## Si [Fd-3m, No. 227], shear plane (001), shear direction [100], remaining stresses zero
DFT-r2SCAN results
strain normal to the shear plane at 21% shear strain: 1.7 %